Relaxed structures from a DFT study of interstitial H near the interface of Si3N4 on the polar faces of Al0.25Ga0.75N

They can include metastable forms and reference structures, such as a clean host or a free molecule. Learned potentials proposed many of the starting structures, and made any amorphous part.

A periodic cell (Al40Ga110H43N292Si100, net moment 1 μB), relaxed in HSE06:
585
Lattice="11.0371 11.4701 0 -11.9201 11.4701 0 -0.3003 -0.2072 23.7841" pbc="T T T"
H 7.266 10.329 0.022
N 0.038 6.633 0.532
N 9.752 12.667 0.476
N -0.406 18.091 0.529
N -3.982 10.409 0.624
N -2.308 4.399 0.68
N -1.835 12.71 0.66
N -2.758 15.877 0.691
N 0.74 3.524 0.836
N -0.927 9.694 0.835
N -7.219 11.075 0.789
N 4.297 11.08 0.768
N 6.547 13.448 0.804
N -4.974 13.467 0.772
N -8.115 14.191 0.839
N 3.39 14.182 0.818
N 0.321 14.981 0.833
N -5.84 16.499 0.771
N 5.643 16.491 0.755
N 1.664 20.363 0.839
N -1.367 21.148 0.825
N -3.164 7.349 0.931
N -6.248 8.04 0.888
N 5.235 8.049 0.916
N 2.112 8.908 0.851
N -3.624 18.846 0.916
N 3.092 5.81 0.965
N 7.461 10.423 1.007
N -10.296 11.886 0.957
N 1.18 11.893 0.985
N 2.655 17.273 0.967
Ga 8.297 13.965 1.244
Ga -1.342 7.862 1.329
Al -2.279 10.961 1.31
Al 9.242 10.968 1.316
Ga -5.372 11.619 1.317
Ga -3.135 13.997 1.309
Ga -1.783 19.322 1.328
Al 0.393 1.678 1.357
Ga -0.539 4.877 1.393
Ga -3.653 5.566 1.439
Ga 1.778 7.059 1.375
Ga -4.475 8.665 1.425
Al 0.824 10.197 1.434
Ga 6.086 11.747 1.426
Ga 2.911 12.37 1.432
Al -0.068 13.143 1.369
Ga -6.323 14.718 1.435
Ga 5.24 14.66 1.39
Ga -0.956 16.333 1.386
Ga -4.088 17.055 1.446
Al 4.323 17.734 1.443
Ga 1.338 18.511 1.371
Al 0.385 21.657 1.42
Ga 2.547 4.108 1.462
Al 4.75 6.284 1.458
Ga 6.981 8.637 1.544
Ga -7.598 9.306 1.491
Ga 3.889 9.339 1.497
Ga -8.58 12.366 1.454
Ga 2.137 15.556 1.452
N -2.289 10.919 3.223
N 9.221 10.936 3.235
N 0.352 1.756 3.274
N -0.521 4.848 3.307
N -1.379 7.841 3.291
N 0.848 10.076 3.339
N -5.384 11.673 3.267
N -0.102 13.229 3.289
N -3.182 13.996 3.271
N 8.346 13.985 3.254
N -0.968 16.31 3.304
N -1.825 19.308 3.29
N 0.413 21.545 3.328
N 2.565 4.058 3.407
N -3.661 5.545 3.364
N 4.819 6.328 3.376
N 1.726 7.114 3.372
N -4.54 8.636 3.363
N -7.591 9.319 3.411
N 3.889 9.322 3.422
N 6.078 11.675 3.373
N -8.435 12.429 3.39
N 3.045 12.427 3.382
N -6.267 14.782 3.353
N 5.213 14.791 3.352
N 2.127 15.522 3.402
N -4.106 17.022 3.368
N 4.383 17.799 3.364
N 1.283 18.58 3.368
N 6.941 8.615 3.452
Ga -2.284 4.289 3.949
Al 3.031 5.833 3.924
Ga -3.164 7.353 3.939
Ga -0.947 9.644 3.926
Ga -10.246 11.913 3.922
Ga 1.236 11.92 3.912
Ga -1.845 12.703 3.923
Ga 9.649 12.712 3.942
Ga -4.945 13.465 3.942
Ga 6.55 13.485 3.925
Al 2.597 17.297 3.91
Ga -1.381 21.115 3.929
Ga 0.79 3.522 3.968
Ga -0.042 6.609 3.993
Al -6.258 8.081 3.98
Al 5.208 8.082 4.016
Al 2.129 8.856 4
Ga -4.041 10.424 3.952
Ga 7.446 10.437 3.97
Ga -7.132 11.141 4
Ga 4.336 11.146 4.036
Ga -8.041 14.226 4
Ga 3.457 14.225 3.987
Ga 0.356 14.989 3.967
Ga -2.729 15.768 3.959
Al -5.837 16.531 3.979
Al 5.641 16.524 3.969
Ga -0.482 18.073 3.989
Ga -3.596 18.818 3.979
Al 1.689 20.32 3.994
N 2.993 5.842 5.85
N 2.554 17.313 5.84
N -1.385 1.226 5.894
N 0.769 3.543 5.921
N -2.231 4.301 5.899
N -0.038 6.558 5.942
N -3.155 7.367 5.885
N -6.283 8.13 5.865
N 5.188 8.126 5.894
N -9.317 8.851 5.893
N 2.158 8.851 5.901
N -0.953 9.653 5.877
N -4.072 10.455 5.9
N 7.418 10.454 5.921
N -10.23 11.929 5.892
N 1.247 11.93 5.889
N -1.837 12.695 5.879
N -4.949 13.417 5.895
N 6.543 13.428 5.899
N -8.032 14.221 5.932
N 3.45 14.219 5.929
N 0.328 15.015 5.921
N -2.676 15.768 5.903
N -5.82 16.506 5.859
N 5.661 16.512 5.854
N -0.478 18.027 5.939
N -3.591 18.829 5.914
N -1.389 21.119 5.88
N -7.107 11.13 5.955
N 4.364 11.128 5.986
Ga -2.721 2.499 6.511
Ga 2.56 4.053 6.528
Al -0.502 4.802 6.524
Ga -3.61 5.563 6.485
Ga -6.707 6.322 6.502
Ga 4.767 6.319 6.518
Al 1.715 7.093 6.493
Ga -1.378 7.873 6.523
Ga -4.508 8.642 6.496
Ga 6.971 8.644 6.507
Al -7.582 9.362 6.505
Al 3.889 9.364 6.524
Ga -10.651 10.142 6.547
Ga 0.823 10.146 6.544
Ga -2.279 10.915 6.533
Ga 9.207 10.915 6.544
Al -5.381 11.674 6.535
Al 6.102 11.683 6.531
Ga -0.065 13.205 6.547
Ga -3.166 13.964 6.508
Ga -6.261 14.727 6.539
Ga 5.223 14.729 6.53
Ga 2.125 15.522 6.518
Al -0.941 16.271 6.524
Ga -4.053 17.028 6.501
Al 1.278 18.561 6.485
Ga -1.811 19.342 6.533
Ga 0.38 1.737 6.559
Ga -8.469 12.429 6.558
Ga 3.005 12.434 6.562
N -0.49 4.789 8.42
N -3.653 5.556 8.424
N 1.723 7.091 8.382
N -4.535 8.626 8.439
N 6.943 8.624 8.449
N -7.556 9.33 8.398
N 3.92 9.326 8.413
N -5.388 11.683 8.432
N 6.094 11.685 8.435
N -3.17 13.969 8.448
N -0.932 16.259 8.417
N -4.098 17.022 8.433
N 1.283 18.564 8.375
N 0.415 1.7 8.527
N -2.723 2.502 8.453
N 2.608 4.005 8.485
N -6.653 6.318 8.464
N 4.823 6.311 8.476
N -1.379 7.908 8.466
N -10.635 10.188 8.517
N 0.841 10.188 8.517
N -2.275 10.912 8.485
N 9.21 10.913 8.494
N -8.497 12.467 8.519
N 2.979 12.469 8.523
N -0.031 13.168 8.519
N -6.293 14.751 8.491
N 5.188 14.755 8.488
N 2.168 15.478 8.478
N -1.817 19.379 8.473
Ga -2.284 4.312 9.028
Al -5.374 5.035 9.046
Ga -0.044 6.602 9.025
Ga -3.169 7.359 9.015
Al -6.257 8.09 9.023
Al 5.221 8.087 9.031
Ga -2.724 15.778 9.025
Ga -0.481 18.072 9.024
Ga -3.609 18.828 9.017
Ga -1.394 1.235 9.109
Ga 0.839 3.515 9.135
Ga 3.018 5.812 9.095
Ga -9.324 8.855 9.104
Ga 2.151 8.854 9.107
Ga -4.056 10.406 9.085
Ga 7.425 10.407 9.086
Ga -7.171 11.129 9.067
Ga 4.308 11.131 9.064
Ga -1.837 12.702 9.102
Ga -4.944 13.464 9.093
Ga 6.538 13.469 9.089
Al -8.027 14.224 9.106
Al 3.455 14.227 9.099
Ga 0.401 14.984 9.125
Al -5.817 16.5 9.055
Ga 2.581 17.285 9.085
Ga -0.925 9.69 9.185
Al -10.205 11.921 9.164
Al 1.272 11.921 9.162
Ga -1.363 21.162 9.191
N -5.35 5.003 10.94
N -0.021 6.641 10.949
N -3.137 7.381 10.922
N -6.266 8.088 10.91
N 5.212 8.079 10.917
N -2.724 15.781 10.947
N -5.793 16.465 10.947
N -0.457 18.11 10.947
N -3.577 18.847 10.924
N -2.286 4.315 10.952
N 2.964 5.838 11.042
N -4.051 10.41 11.046
N 7.431 10.407 11.048
N -7.212 11.045 11.006
N 4.266 11.043 11.003
N -1.854 12.762 11.044
N -8.02 14.232 11.005
N 3.462 14.233 10.996
N 2.526 17.314 11.032
N -1.412 1.295 11.052
N 0.818 3.496 11.131
N -9.299 8.806 11.072
N 2.179 8.8 11.072
N -10.236 11.919 11.084
N 1.244 11.919 11.084
N -4.885 13.446 11.061
N 6.597 13.45 11.058
N 0.381 14.965 11.121
N -0.923 9.752 11.205
N -1.363 21.222 11.209
Ga -0.513 4.865 11.53
Ga -0.95 16.333 11.522
Al 0.353 1.706 11.646
Al -2.693 2.58 11.577
Ga -3.62 5.622 11.586
Ga -6.694 6.277 11.556
Ga 4.782 6.266 11.564
Ga -1.384 7.898 11.608
Ga -4.496 8.594 11.567
Ga 6.984 8.591 11.566
Al -7.551 9.263 11.603
Al 3.927 9.259 11.601
Ga -5.456 11.634 11.602
Ga 6.025 11.636 11.59
Al -0.089 13.177 11.639
Al -3.135 14.047 11.57
Ga -6.253 14.694 11.633
Ga 5.228 14.699 11.623
Ga -4.058 17.086 11.583
Ga -1.822 19.367 11.603
Al 1.665 7.068 11.677
Ga -8.45 12.432 11.709
Ga 3.034 12.434 11.7
Al 1.23 18.542 11.674
Ga 2.603 4.055 11.791
Ga -2.349 11.025 11.753
Ga 9.131 11.026 11.756
Ga 2.167 15.528 11.776
Ga -10.536 10.115 11.865
Ga 0.945 10.112 11.858
H 0.242 1.506 13.225
H -0.212 12.984 13.217
H -8.237 12.578 13.287
H 3.269 12.59 13.28
N -2.533 2.95 13.383
N -5.818 11.497 13.438
N 5.664 11.496 13.423
N -2.984 14.415 13.372
N -1.119 16.666 13.449
N -0.683 5.201 13.458
N -3.401 5.774 13.501
N -6.458 6.117 13.451
N 5.015 6.093 13.46
N -1.491 7.814 13.501
N -4.497 8.288 13.455
N 6.981 8.268 13.451
N -3.838 17.233 13.496
N 0.951 18.629 13.547
N -1.93 19.278 13.494
N 1.388 7.148 13.551
N -7.42 8.693 13.556
N 4.063 8.674 13.553
N 2.522 15.76 13.649
N 2.952 4.276 13.669
N -6.345 14.603 13.741
N 5.142 14.612 13.722
N -9.905 9.834 13.814
N 1.596 9.82 13.796
N -2.899 11.469 13.801
N 8.588 11.475 13.805
H -0.018 4.536 13.88
Si -2.327 4.569 13.934
H -7.218 9.627 13.945
H 4.265 9.607 13.945
H -5.374 14.862 13.946
H 6.114 14.864 13.93
Si -2.763 16.03 13.925
H -0.451 16.003 13.87
Si -3.087 7.418 14.02
Si 5.493 7.605 14.044
Si -3.523 18.875 14.008
Si -0.22 6.841 14.123
Si -5.984 7.626 14.052
Si -0.655 18.308 14.113
Si -7.368 16.116 14.226
Si 4.124 16.132 14.204
H 0.456 2.655 14.314
Si 2.39 8.333 14.311
H -2.152 10.979 14.347
H 0.035 14.128 14.293
Si 1.943 19.819 14.316
H 9.328 10.985 14.358
Si -4.516 11.186 14.502
Si 6.964 11.195 14.488
Si -6.289 12.825 14.475
Si 5.182 12.826 14.452
Si -3.07 13.193 14.553
Si 8.41 13.199 14.566
N 0.558 3.396 15.017
N 0.138 14.863 15.002
Si 2.177 3.91 15.138
Si -10.575 10.61 15.111
Si 0.922 10.593 15.09
N 6.832 12.861 15.148
Si 1.755 15.386 15.119
N -4.64 12.859 15.162
N 1.112 12.267 15.344
N -10.382 12.281 15.387
N -0.784 10.639 15.484
N -1.241 22.131 15.53
N -2.273 4.32 15.6
N -2.705 15.777 15.591
N -3.018 7.863 15.729
N -1.794 13.31 15.725
N -8.546 14.221 15.724
N 2.953 14.222 15.691
N -3.454 19.32 15.715
N -1.369 1.844 15.765
N -5.783 7.673 15.764
N 5.693 7.654 15.755
N -4.881 10.188 15.812
N 6.595 10.18 15.786
N 4.232 11.948 15.761
N -7.242 11.96 15.789
N -0.391 6.799 15.877
N 4.279 16.32 15.931
N -0.823 18.259 15.864
Si -0.859 3.466 16.032
N 2.814 8.039 16.005
N -8.664 8.056 16.007
Si -1.282 14.928 16.012
N -7.217 16.308 15.958
Si -0.088 0.815 16.138
Si -0.517 12.271 16.078
Si 2.6 12.66 16.12
H -2.443 5.109 16.207
Si -8.885 12.658 16.154
H -2.862 16.571 16.197
N 1.943 5.258 16.27
Si -4.439 8.601 16.335
Si 7.038 8.591 16.291
N 1.523 16.729 16.253
Si 4.377 7.933 16.747
N -10.196 10.024 16.746
N 1.284 10.011 16.731
Si -2.111 19.048 16.748
Si -1.677 7.595 16.764
Si -7.099 7.944 16.757
Si -6.196 10.874 16.803
Si 5.276 10.873 16.775
Si 4.124 14.827 16.821
H 6.005 13.53 16.924
Si -7.381 14.82 16.859
Si 0.484 5.763 17.019
H -5.499 13.535 16.961
Si 3.022 16.877 17.049
Si 0.063 17.224 17.001
Si 3.439 5.399 17.065
Si -0.369 10.199 17.117
Si -0.808 21.673 17.148
Si -8.968 9.169 17.445
Si 2.51 9.163 17.442
N -7.239 9.59 17.385
N 4.242 9.581 17.369
N -0.412 4.227 17.472
N -0.843 15.696 17.452
N -6.225 13.843 17.613
N 5.273 13.841 17.566
H -4.66 6.054 17.695
H -5.111 17.527 17.706
N -1.191 8.94 17.798
N -0.582 11.789 17.787
N -9.317 12.832 17.8
N 2.155 12.842 17.758
N -1.622 20.386 17.784
N -0.141 0.319 17.86
N -2.516 17.898 17.945
N -2.075 6.455 17.967
N 4.059 6.707 17.957
N 7.079 8.771 18.007
N 6.396 11.596 18.031
N 3.099 15.489 18.044
N 3.622 18.184 17.954
N 3.502 4.014 18.078
N -4.395 8.772 18.053
N -5.079 11.587 18.073
H -9.881 12.098 18.2
H 1.602 12.108 18.171
H -3.137 13.636 18.279
N 0.165 18.216 18.438
N 0.594 6.768 18.451
H 8.279 13.636 18.602
Si -3.551 6.008 18.659
Si 7.361 10.368 18.732
Si -3.987 17.472 18.657
Si -4.15 10.349 18.838
Si -9.239 14.206 18.81
Si 2.286 14.211 18.767
Si -1.415 3.908 18.908
N -2.302 13.697 18.854
Si -1.863 15.372 18.88
N -1.818 2.223 18.98
Si -6.013 12.747 19.034
Si 5.448 12.768 19.011
N -3.113 4.442 19.199
N -9.378 8.852 19.176
N 2.117 8.852 19.184
Si -1.532 12.21 19.18
N -3.566 15.912 19.213
Si -1.344 17.976 19.23
Si -1.117 0.69 19.271
Si -0.918 6.547 19.257
N 8.974 10.677 19.347
N -2.504 10.725 19.376
Si -1.377 9.334 19.502
Si -1.817 20.767 19.482
Si -4.97 8.147 19.644
Si 6.504 8.126 19.57
Si 4.272 6.282 19.674
Si 3.846 17.762 19.679
N 1.304 3.038 19.832
Si 1.604 7.277 19.788
N 4.562 11.383 19.816
N 0.948 14.541 19.8
Si 1.169 18.742 19.78
N -0.541 4.997 19.935
N -6.923 11.416 19.86
N 3.463 13.729 19.907
N -0.977 16.434 19.926
N -8.102 13.766 20.002
N 4.995 16.375 20.027
N 2.563 5.869 20.129
N -3.986 6.842 20.122
N 4.899 7.922 20.126
N -6.494 16.367 20.051
N 2.132 17.343 20.121
N -4.423 18.333 20.109
N -1.609 7.815 20.207
N -6.588 7.913 20.157
N 6.649 9.748 20.175
N 5.992 13.957 20.226
N -2.023 19.241 20.166
Si -4.361 4.066 20.294
N -4.835 9.74 20.286
N 1.734 11.798 20.326
N -5.504 13.939 20.271
Si -4.81 15.529 20.306
N -0.022 9.92 20.444
Si -9.77 10.066 20.414
Si 1.725 10.076 20.418
N -9.786 11.798 20.357
N -0.475 21.363 20.43
Si 1.125 4.668 20.469
Si 0.717 16.14 20.459
Si 3.358 12.192 20.642
Si -7.018 14.829 20.635
Si 4.481 14.832 20.603
Si 4.79 9.736 20.657
Si -6.622 9.752 20.687
Si -8.154 12.196 20.673
N -0.889 12.504 20.802
Si 0.719 13.096 20.832
Si 1.122 1.603 20.903
H -0.353 10.791 20.881
H -0.834 22.173 20.948
N -0.491 0.934 20.999
H -3.087 11.311 21.056
Si -2.81 7.335 21.35
Si -3.222 18.842 21.321
H -0.298 19.683 21.343
N 0.689 7.366 21.397
H 0.147 8.229 21.357
N 0.253 18.827 21.393
N -8.376 9.895 21.516
N 3.143 9.885 21.523
Si 7.267 10.082 21.773
H -4.148 12.285 21.776
N -4.128 4.324 22.037
N -3.377 11.643 21.995
N 7.936 11.737 22.022
N -4.576 15.779 22.058
N 0.781 4.827 22.186
N -1.921 5.998 22.208
N 8.207 8.735 22.184
N 0.349 16.291 22.176
N -2.373 17.49 22.213
N -3.37 8.565 22.339
N 5.536 10.136 22.263
H 7.126 12.292 22.316
N 3.645 12.411 22.32
N 1.256 13.77 22.349
N -7.4 15.096 22.296
N 4.069 15.106 22.251
Si -1.667 1.247 22.377
N 1.656 2.296 22.399
N -1.371 3.025 22.385
H -6.022 6.136 22.387
H 5.458 6.151 22.402
N -6.049 10.103 22.35
N -7.868 12.407 22.36
N -1.788 14.512 22.415
Si -0.168 6.234 22.491
Si -4.324 9.934 22.548
Si -1.824 12.701 22.508
Si -0.602 17.693 22.482
Si -2.522 4.393 22.691
Si -2.949 15.864 22.694
Si -7.536 10.794 22.821
Si 4.054 10.826 22.801
Si -6.162 16.232 22.795
Si 5.32 16.218 22.781
Si 0.358 3.35 22.895
Si -8.528 13.882 22.9
Si 2.982 13.877 22.878
Si -0.052 14.797 22.885
H -5.348 13.309 23.54
H 1.878 8.695 23.615
H -1.241 9.474 23.597
H 1.427 20.138 23.602
H -1.719 20.922 23.588
H -3.487 7.326 23.698
H -6.566 7.87 23.652
H 4.964 7.9 23.681
H -3.975 18.809 23.691
